1. ordered Ta0.5Nb0.5W (Pm): PET-OMat-S (machine-learned potential) cell volume per atom 17.1 Å³/atom